Calculated properties

| crystal | symmetry | theory | result |
|---|---|---|---|
| tetragonal Sc3MgPd2 | P4/mmm | DFT (r2SCAN) | mean Bader atomic volume of scandium 12.8 Å³; mean Bader atomic volume of magnesium 21.3 Å³; mean Bader atomic volume of palladium 28.5 Å³ |
| CdSbSe2Cl | C2/m | r2SCAN+rVV10 | mean Bader atomic volume of cadmium 17.2 Å³; mean Bader atomic volume of antimony 24.3 Å³; mean Bader atomic volume of selenium 29.0 Å³; mean Bader atomic volume of chlorine 31.4 Å³ |
| cubic MnPd2As | Fm-3m | DFT (r2SCAN) | mean Bader atomic volume of manganese 11.0 Å³; mean Bader atomic volume of palladium 16.7 Å³; mean Bader atomic volume of arsenic 16.7 Å³ |
| tetragonal CoRu4Al5 | P4/mmm | DFT (r2SCAN) | mean Bader atomic volume of cobalt 17.5 Å³; mean Bader atomic volume of ruthenium 21.6 Å³; mean Bader atomic volume of aluminum 5.1 Å³ |
| monoclinic CsCrUO6(OH)·H2O | P2_1/c | DFT (r2SCAN) | mean Bader atomic volume of cesium 37.2 Å³; mean Bader atomic volume of chromium 7.3 Å³; mean Bader atomic volume of uranium 14.3 Å³; mean Bader atomic volume of oxygen 17.6 Å³; mean Bader atomic volume of hydrogen 2.2 Å³ |
| MnPdPt2 | P4/mmm | DFT (r2SCAN) | mean Bader atomic volume of manganese 9.9 Å³; mean Bader atomic volume of palladium 14.8 Å³; mean Bader atomic volume of platinum 17.4 Å³ |
| tetragonal Ga2BiSb | I-42d | r2SCAN+rVV10 | mean Bader atomic volume of gallium 21.9 Å³; mean Bader atomic volume of bismuth 38.9 Å³; mean Bader atomic volume of antimony 37.0 Å³ |
| tetragonal NbNiAuZn | P4mm | DFT (r2SCAN) | mean Bader atomic volume of niobium 14.3 Å³; mean Bader atomic volume of nickel 13.2 Å³; mean Bader atomic volume of gold 19.4 Å³; mean Bader atomic volume of zinc 11.6 Å³ |
| rhombohedral La3Ni8Au | R3m | DFT (r2SCAN) | mean Bader atomic volume of lanthanum 18.7 Å³; mean Bader atomic volume of nickel 13.6 Å³; mean Bader atomic volume of gold 20.4 Å³ |
| orthorhombic C10H8ClN | Pca2_1 | r2SCAN+rVV10 | mean Bader atomic volume of carbon 10.2 Å³; mean Bader atomic volume of hydrogen 6.4 Å³; mean Bader atomic volume of nitrogen 15.6 Å³; mean Bader atomic volume of chlorine 29.6 Å³ |
| orthorhombic V2PdPt5 | Pbam | DFT (r2SCAN) | mean Bader atomic volume of vanadium 9.3 Å³; mean Bader atomic volume of palladium 14.8 Å³; mean Bader atomic volume of platinum 16.9 Å³ |
| Y3Ni8Zn | R3m | DFT (r2SCAN) | mean Bader atomic volume of yttrium 14.0 Å³; mean Bader atomic volume of nickel 14.3 Å³; mean Bader atomic volume of zinc 14.7 Å³ |
| monoclinic TaOBr3 | C2/m | r2SCAN+rVV10 | mean Bader atomic volume of tantalum 11.2 Å³; mean Bader atomic volume of oxygen 14.4 Å³; mean Bader atomic volume of bromine 34.5 Å³ |
| triclinic C32H36Al2Cl2CrN2S2 | P-1 | r2SCAN+rVV10 | mean Bader atomic volume of nitrogen 11.5 Å³; mean Bader atomic volume of hydrogen 7.0 Å³; mean Bader atomic volume of chromium 12.5 Å³; mean Bader atomic volume of aluminum 5.1 Å³; mean Bader atomic volume of carbon 10.9 Å³; mean Bader atomic volume of sulfur 24.7 Å³ |
| Co2MoAl | P4/mmm | DFT (r2SCAN) | mean Bader atomic volume of cobalt 15.0 Å³; mean Bader atomic volume of molybdenum 14.0 Å³; mean Bader atomic volume of aluminum 5.5 Å³ |
| SrMgPt2Ga | I-4m2 | DFT (r2SCAN) | mean Bader atomic volume of strontium 18.2 Å³; mean Bader atomic volume of magnesium 6.0 Å³; mean Bader atomic volume of platinum 30.7 Å³; mean Bader atomic volume of gallium 17.1 Å³ |
| Rb3Pb2NpTe6 | C2/m | r2SCAN+rVV10 | mean Bader atomic volume of rubidium 30.3 Å³; mean Bader atomic volume of lead 27.5 Å³; mean Bader atomic volume of neptunium 22.4 Å³; mean Bader atomic volume of tellurium 49.1 Å³ |
| orthorhombic FePd2Te2 | Ibam | DFT (r2SCAN) | mean Bader atomic volume of iron 11.3 Å³; mean Bader atomic volume of palladium 18.5 Å³; mean Bader atomic volume of tellurium 30.9 Å³ |
| orthorhombic MgAg3Ga6 | Cmc2_1 | DFT (r2SCAN) | mean Bader atomic volume of magnesium 6.6 Å³; mean Bader atomic volume of silver 20.1 Å³; mean Bader atomic volume of gallium 19.1 Å³ |
| PbCdMnCl6 | P-31c | r2SCAN+U+rVV10 | mean Bader atomic volume of lead 24.4 Å³; mean Bader atomic volume of cadmium 15.7 Å³; mean Bader atomic volume of manganese 11.2 Å³; mean Bader atomic volume of chlorine 30.4 Å³ |
| Ba3GaO4F | I4/mcm | DFT (r2SCAN) | mean Bader atomic volume of barium 22.8 Å³; mean Bader atomic volume of gallium 9.1 Å³; mean Bader atomic volume of oxygen 15.6 Å³; mean Bader atomic volume of fluorine 13.2 Å³ |
| rhombohedral ErAl3 | R-3m | DFT (r2SCAN) | mean Bader atomic volume of erbium 16.4 Å³; mean Bader atomic volume of aluminum 19.5 Å³ |
| monoclinic KTlMn2Cl6 | C2/c | r2SCAN+U+rVV10 | mean Bader atomic volume of potassium 20.1 Å³; mean Bader atomic volume of thallium 32.5 Å³; mean Bader atomic volume of manganese 14.0 Å³; mean Bader atomic volume of chlorine 34.3 Å³ |
| orthorhombic AgRhSnS4 | Imma | DFT (r2SCAN) | mean Bader atomic volume of silver 22.1 Å³; mean Bader atomic volume of rhodium 14.3 Å³; mean Bader atomic volume of tin 15.1 Å³; mean Bader atomic volume of sulfur 22.6 Å³ |